Simulation summary

HSE run on Pd20AgAu3 (I4/mmm, no. 139) (remark: doubtful: it includes the strain energy of another functional's geometry) finished: alloy formation enthalpy from the P4/mmm parent compounds Pd5Au and Pd5Ag = -2.585 meV atom⁻¹
HSE run on Pd20Ag3Au (I4/mmm, no. 139) (remark: doubtful: it includes the strain energy of another functional's geometry) finished: alloy formation enthalpy from the P4/mmm parent compounds Pd5Au and Pd5Ag = -2.543 meV atom⁻¹